When GeRuS (space group Pmn21) is calculated with r2SCAN, the refractive index na (E ∥ a) is 4.023, the n (E ∥ b) is 4.273 and the refractive index for polarisation parallel to the c-axis is 4.524.
We ran r²SCAN and r²SCAN+rVV10 on BOF (boron oxyfluoride) (space group Cm, #8) and found that its refractive index n for polarisation along θ = 56° from z, φ = 180° from x is 1.354, its refractive index n for polarisation along θ = 34° from z, φ = 0° from x is 1.429 and its n (E ∥ b) is 1.558.
When InYS₃ (space group Ama2, #40) is calculated with r2SCAN, the refractive index na (E ∥ a) is 2.334, the n (E ∥ b) is 2.059 and the refractive index for polarisation parallel to the c-axis is 2.351.
When Er3CuSnS7 (space group P63) is calculated with r2SCAN, the ordinary index of refraction no (E ⊥ c) is 2.676 and the refractive index for polarisation parallel to the c-axis is 2.671.
We ran r2SCAN on Cd₅B₃O₉F (space group Cm, #8) and found that its refractive index n for polarisation along θ = 21° from z, φ = 180° from x is 1.810, its n (E ∥ b) is 1.856 and its refractive index n for polarisation along θ = 69° from z, φ = 0° from x is 1.884.
When TiOF₂ (titanium oxyfluoride) (space group C222₁, #20) is calculated with r2SCAN, the refractive index na (E ∥ a) is 1.858, the n (E ∥ b) is 1.803 and the refractive index for polarisation parallel to the c-axis is 2.089.
When MgMoTeO₆ (magnesium telluromolybdate) (space group P2₁2₁2, #18) is calculated with r²SCAN and r²SCAN+rVV10, the refractive index na (E ∥ a) is 2.110, the n (E ∥ b) is 2.178 and the refractive index for polarisation parallel to the c-axis is 1.866.
We ran r²SCAN and r²SCAN+rVV10 on monocarboaluminate (Ca₄Al₂(CO₃)(OH)₁₂·5H₂O) and found that its refractive index n for polarisation along θ = 65° from z, φ = 101° from x is 1.560, its refractive index n for polarisation along θ = 29° from z, φ = −48° from x is 1.589 and its refractive index n for polarisation along θ = 77° from z, φ = −163° from x is 1.592.